{"compound": "Sc4SiGe3O14", "space_group": "P1", "method": "HSE06", "calculated E_g [eV]": 6.33}